{"compound": "GeO2 (amorphous)", "system": "reaction Ge-O + HBr → Ge-Br + H-O of one molecule with one Ge-O bond, at one 1.74 Å bond picked as typical, with the attacked Ge bonded to 4 O, and the leaving O to 2 Ge at an angle of 127° to the bond, with the molecule beside it, before it reacts", "method": "r2SCAN+rVV10", "remark": "a learned potential made the glass", "interatomic distance from the attacked Ge center to the leaving-group O [Å]": 1.74, "distance from the molecule-derived Br to the attacked Ge site [Å]": 4.80, "separation of the migrating hydrogen from the molecule-derived bromine [Å]": 1.43, "distance between the leaving O and the transferred H [Å]": 5.16}